First-principles data

Q: What does transition-state theory on optB88-vdW//r2SCAN+rVV10 (no better than guessing on published processes) give for the initial uptake of MoCl5 after the inhibitor (dimethylamino)trimethylsilane (100 Pa; a full layer wherever it stays) on bare Mo(110) versus bare amorphous HfO2 (precursor at 10 Pa) (remark: r2SCAN+rVV10 missed its lab check on sticking probabilities; first steps on ideal surfaces, not a film's selectivity; one patch of a glass that a learned potential made; this approach missed its lab check on selectivity; uptake on Mo(110) may be too high; uptake on bare HfO2 may be too high)?
A: The log10 of the uptake rate on Mo(110) over that on bare HfO2 (250 °C) is 0.0, the log10 of the uptake rate on Mo(110) over that on bare HfO2 (400 °C) is 0.0 and the log10 of the uptake rate on Mo(110) over that on bare HfO2 (550 °C) is 0.0.